DFT results

MgGeP2 [P-4m2]; r²SCAN; energy above hull: 72 meV/atom; cohesive energy: 3.42 eV/atom; density: 3.00 g/cm³; vs expt.: MgGeP2 (sphalerite, F-43m): density = 2.92 g/cm³ (298 K, X-ray)
Zn2VO4 [P4122, tetragonal]; r2SCAN+U; energy above hull: 19 meV/atom; density: 5.52 g/cm³; vs expt.: Zn2VO4 (Fd-3m): density = 5200 kg/m³
A-type lanthanum sesquioxide; r²SCAN; energy above hull: 0.0 meV/atom; cohesive energy: 6.96 eV/atom; density: 6.58 g/cm³; vs expt.: cohesive energy = 7.052 eV per atom (heats of formation), density = 6560 kg/m³
barium diselenide (BaSe2) [C2/c, monoclinic]; r2SCAN+rVV10; energy above hull: 11 meV/atom; cohesive energy: 4.18 eV/atom; density: 4.96 g/cm³; vs expt.: density = 4.94 g/cm³ (ThC2 type, X-ray diffraction)